V₄Y₃GdO₁₆ [C222, No. 21] by r2SCAN -> shear modulus 52 GPa, Young's modulus 138 GPa
AlIn₂PS₃ [Cm, No. 8] by r2SCAN+rVV10 -> formation energy -0.7 eV per atom
NiAs-type manganese antimonide, transition: Curie by r2SCAN disordered spins -> mean-field Curie temperature from disordered spins 885 K
NiCoTi₂ [P4/mmm, No. 123] by r2SCAN -> volume 13 Å³ per atom